Computed values

PET-OMAD-S (machine-learned potential) gives tetragonal S4TeTl2 [I4/m] a volume of 27.5 Å³ per atom.
r2SCAN+SOC gives rhombohedral Al2Ba2Cu [R-3m] a volume of 32.9 Å³ per atom.
DFT (PBEsol) gives trigonal Ni3Si3Ti2Zr [P3m1] a volume of 14.7 Å³ per atom.
r2SCAN meta-GGA gives tetragonal InMgRh2 [P4/mmm] a volume of 15.6 Å³ per atom.
PET-OMAD-S (machine-learned potential) predicts that orthorhombic AgCu2Ir [Pmm2] has a volume of 13.5 Å³ per atom.
HSE06 hybrid DFT gives NiCuAg3 [Cm] a volume of 15.1 Å³ per atom.
DFT (PBEsol) predicts that tetragonal Ba3LaO4 [I4/mmm] has a volume of 19.4 Å³ per atom.
r2SCAN+rVV10 gives orthorhombic CuRhZr4 [Cmmm] a volume of 19.1 Å³ per atom.
DFT (PBEsol) predicts that tetragonal ordered ZnSn0.5Si0.5P2 [I-4] has a volume of 20.4 Å³ per atom.
HSE06 hybrid DFT gives In2Al3P2Sb3 [R3m] (at 0.5 GPa) a volume of 27.5 Å³ per atom.
r2SCAN meta-GGA predicts that tetragonal Hf2RhRu [P4/mmm] has a volume of 17.0 Å³ per atom.
HISS predicts that rhombohedral Cu2Zn3 [R-3m] has a volume of 13.1 Å³ per atom.
r2SCAN meta-GGA predicts that monoclinic AlLaSSe [Pm] ((001) in-plane biaxial strain of -0.8%) has a volume of 23.7 Å³ per atom.
r2SCAN meta-GGA predicts that tetragonal AuNPtSr2 [P4/mmm] has a volume of 22.3 Å³ per atom.
MACE-MPA-0 (machine-learned potential) predicts that monoclinic AsCu2PPt2S4 [Cm] (at a pressure of 8 GPa) has a volume of 16.4 Å³ per atom.
rVV10 gives monoclinic HfPtTe6Zr [Cm] a volume of 30.4 Å³ per atom.